Computed values

DFT-r2SCAN predicts that Hf2NiP (P21/m) has a computed Eg of 0.00 eV.
DFT-r2SCAN gives W31Pd (Fm-3m) a net spin moment of 0.00 μB/atom.
DFT-r2SCAN predicts that Ni3Se3Tl (R-3) has an E_f of -0.30 eV atom⁻¹.
DFT-r2SCAN predicts that the (023) surface of Ti3PtC (Cmcm) has a γ_surf of 2.25 J/m^2.
DFT-r2SCAN predicts that the (01-2) surface of Fe3Ga3Si2 (P-1) has a γ_surf of 1.31 J/m^2.
DFT-r2SCAN gives Ba24FeMo7O48 (P1) a mean atomic volume of 16.1 Å³ per atom.
r2SCAN+rVV10 gives the (101) surface plane of O22Pb18SnTi (I4) (remark: may be polar) a γ_surf of 0.68 J/m^2.
DFT-r2SCAN gives the (10-10) surface of Ni2ZnSi2 (P-3m1) (no spin) a γ_surf of 1.46 J/m^2.
r2SCAN+rVV10 predicts that defect chalcopyrite Al2HgSe4 (I-4) has an E_f of -0.81 eV atom⁻¹.
DFT-r2SCAN gives TaMnRu2 (Fm-3m) an E_f of -0.40 eV atom⁻¹.
DFT-r2SCAN gives Ba15VGe16Si16 (P1) an E_f of -0.42 eV atom⁻¹.
DFT-r2SCAN gives the (10-1) surface plane of AlLa2N3 (C2/c) a γ_surf of 1.23 J/m^2.
r2SCAN+rVV10 gives SnTeTh (P4/nmm) a crystal density of 8.96 g cm⁻³, an E_coh per atom of 5.26 eV atom⁻¹ and an electronic DOS g(EF) of 0.206 per eV per atom.
DFT-r2SCAN gives C3Se2Ti5 (R-3m) an E_f of -1.17 eV atom⁻¹.
r2SCAN+U predicts that MgNiO4Si olivine has an E_f of -2.62 eV atom⁻¹.
DFT-r2SCAN gives Ga2P4SnZn (I-42m) an Eb (hydrogenic donor) of 51.0 meV, an aB* of a hydrogen-like donor of 11.6 Å and an effective static dielectric constant seen by a point charge of 12.1.